First-principles data

Formula & Space group & Method & Remark & Result \\
\hline
Sc2RhH2 & I4/mmm & r²SCAN+rVV10 & - & heat of formation -0.8 eV/atom \\
Cs2Pt3Ge3 & P-6m2 & the learned potential PET-MAD, at its own relaxed structure and not DFT's & - & volume V after geometry optimisation with a machine-learned force field 28.40 Å3/atom; E_f (MLIP energies, MLIP-relaxed geometries) -0.421 eV/atom; ΔE_MLIP vs. competing phases (all phases MLIP-relaxed) 112 meV/atom \\
Cs2SnO3 & Cmcm & DFT-r2SCAN & - & static dielectric constant κ 14 \\
Zn6Ge3Se5S7 & P2221 & DFT-r2SCAN & - & theoretical density 4.38 g cm⁻³; ΔE vs. competing phases 15 meV/atom; cohesive energy per atom 3.25 eV/atom \\
YB3O6 & P63/m & DFT-r2SCAN & - & high-frequency dielectric constant 2.28; min. optical phonon freq. (Γ point) 34 cm^-1; highest optical phonon frequency for q → 0 including the nonanalytic term 1516 cm^-1 \\
LiCa3SbO6 & R-3c & DFT-r2SCAN & - & net magnetic moment μ 0.0 Bohr magnetons per atom \\
BaSrAs2 & P-62m & r²SCAN+rVV10 & - & atomic volume 33 Å3/atom \\
Ba2HoBiO6 & R-3 & DFT-HSE06 & 4f levels left out & calculated min. direct gap 3.93 eV \\